DFT results

RPBE gives diffusion of the pair of substitutional Si and a vacancy on Ti sites along the Σ13 (510)[001] symmetric tilt grain boundary in rock-salt TiN (remark: not checked against measurements; not relaxed in its magnetic state) a defect segregation energy, E_seg, from the TiN bulk to the boundary (negative for attraction) of -1.10 eV.